* Ti2NbCN2 in Imm2, #44: r2SCAN meta-GGA enthalpy of formation -1.5 eV atom⁻¹
* Cs2AgCl7 in I4/mmm, #139: DFT (PBEsol) enthalpy of formation -1.1 eV atom⁻¹